First-principles data

Compound; Symmetry; System; Method; Net spin on the atom (in its Voronoi cell) [electrons]; Net s spin on the atom (in its PAW sphere) [electrons]; Net p spin on the atom (in its PAW sphere) [electrons]; Net d spin on the atom (in its PAW sphere) [electrons]
monoclinic HfO2; P2_1/c, #14; Nb_{Hf}-Y_{Hf} complex, charge -1, spin 1/2, about C1 symmetry, nucleus: Nb with 7 O at 2.00 to 2.26 Å, part of the defect and with the most spin; hybrid DFT (HSE06); 0.766; 0.005; 0.007; 0.749